Crystal  Symmetry  System  Theory  Remark  Result  observed
RuTa3  Pm-3n, no. 223  -  DFT-HSE06  -  density of states within about 0.2 eV of the Fermi level 0.549 states/eV per atom  -
AgOScSe  P4/nmm, no. 129  -  DFT-r2SCAN  -  hole mass (harmonic mean over directions) 0.588 m_e  -
L12 AlNi3  -  (001) in-plane biaxial strain of +1.6%  AM05  -  magnetic moment 0.2 μB/atom  unstrained AlNi3 (L12, Pm-3m): saturation moment per atom = 0.0575 μB
CSi5  I-4m2, no. 119  under an applied pressure of 5 GPa  DFT-PBEsol  -  volume 16 Å³/atom  -
AsRbS2  Cc, no. 9  -  MS2  doubtful: it includes the strain energy of another functional's geometry  formation energy -0.7 eV/atom  -
F6ScY  Fm-3m, no. 225  -  DFT-r2SCAN  doubtful  hole mass (harmonic mean over directions) 4.011 m_e  -
LaLuO6Y2  P3m1, no. 156  (0001) in-plane biaxial strain of -1.5%  DFT-HSE06  -  volume 14 Å³/atom  -
GeHf2O8Ti  Cmm2, no. 35  -  r2SCAN+D3(BJ)-ATM  -  volume 11 Å³/atom  -
HfS4V  P-6m2, no. 187  -  HSE06+D3(BJ)  -  calculated band gap 0.0 eV  -
BaP2  I41/amd, no. 141  -  DFT-HSE06  -  volume 25 Å³/atom  -
Ca4ClIN2  R-3m, no. 166  (11-20) in-plane biaxial strain of -2.4%  SevenNet-l3i5 (machine-learned potential)  -  energy relative to the unstrained cell 8.754 meV/atom; mean in-plane stress, positive in tension -2.842 GPa  -
Au2S4SiZn  I-4, no. 82  -  GW (G0W0 from r2SCAN)  -  calculated band gap 1.5 eV  -
Ge2MoNi2Pd  P4mm, no. 99  uniaxially strained by -1.5% along [001], zero transverse strain  DFT-PBEsol  without LO-TO splitting  highest zone-center phonon 299 cm-1  -
Bi2BrCl2I3  P1, no. 1  -  HSE06+D3(BJ)  -  calculated band gap 3.0 eV  -
ordered Mo0.25W0.75  Immm, no. 71  (010)-plane biaxial strain: +2%, cell clamped out of plane  PET-OMat-S (machine-learned potential)  -  energy relative to the unstrained cell 24.54 meV/atom; mean in-plane stress, positive in tension 11.71 GPa  -
Na2O6SiTe  R3, no. 146  -  DFT-r2SCAN  -  electron effective mass 0.54 m_e  -
Ca3NSb  Pm-3m  at 1.5 GPa  GW (G0W0 from PBE)  -  calculated band gap 0.9 eV  -
Sc3Ru2Pt  Cmmm  -  DFT-r2SCAN  -  density of states within about 0.2 eV of the Fermi level 0.422 states/eV per atom; Drude plasma energy (mean over directions) 5.592 eV; resistivity times mean free path, ρλ (mean over directions) 11.35 10⁻¹⁶ Ω m²  -
S6Se2Sn3Ti  C2/m, no. 12  -  DFT-r2SCAN  -  mean distance from the Ti site to its 6 nearest neighbours 2.513 Å  -
AlBiCa2O6  R3, no. 146  -  r2SCAN+D3(BJ)-ATM  -  electron effective mass 0.60 m_e  -
CHfN2Zr2  I4mm, no. 107  -  DFT-r2SCAN  -  formation energy -1.7 eV/atom  -
Ca2FeCo3Si2P2  C2  +1.2% biaxial strain in the (001) plane  DFT-HSE06  -  calculated band gap 0.0 eV  -
Mg2Cd3Se2Te3  Imm2  at 2 GPa  DFT-HSE06  -  calculated band gap 2.0 eV  -
AgAuGeSe4Zn  I-4, no. 82  -  N12-SX  -  electron effective mass 0.07 m_e  -
FeIr4  R-3m, no. 166  -  DFT-r2SCAN  -  density 19.75 g/cm³; mean distance to the nearest neighbour 2.651 Å; lattice constant a 2.710 Å; lattice constant c 32.71 Å; mean distance from the Fe site to its 12 nearest neighbours 2.665 Å  -
As2Se3  C2/m, no. 12  -0.5% strain applied along the [010] axis  PBE0  -  calculated band gap 1.6 eV  unstrained As2Se3 (amorphous): optical gap = 1.76 eV (300 K, liquid quenched)
H2HgNCl  Pmma  +1% uniaxial strain along [010]  r2SCAN+rVV10  -  energy relative to the unstrained cell 0.069 meV/atom; uniaxial stress, positive in tension 0.172 GPa  -
ordered Y2Se0.5S2.5  Cm, no. 8  -  DFT-r2SCAN  -  hole mass (harmonic mean over directions) 0.697 m_e; highest zone-centre vibration of the computed cell 304.7 cm⁻¹; energy of mixing from Y2Se3 and Y2S3 in the C2/m structure -1.773 meV/atom  -
Cu2CdSiSe2Te2  C2  -  MACE-MPA-0 (machine-learned potential)  -  elastic Debye temperature 212.4 K  -
InMgNi2  P63/mmc, no. 194  -  OFR2  -  density of states within about 0.2 eV of the Fermi level 0.609 states/eV per atom  -
AlB2InP4  Pmm2, no. 25  under an applied pressure of 7.5 GPa  DFT-r2SCAN  -  calculated smallest direct gap 0.547 eV  -
Cl2FRb  P4/mmm, no. 123  -0.5% strain applied along the [100] axis  BEEF-vdW  -  calculated band gap 2.4 eV  -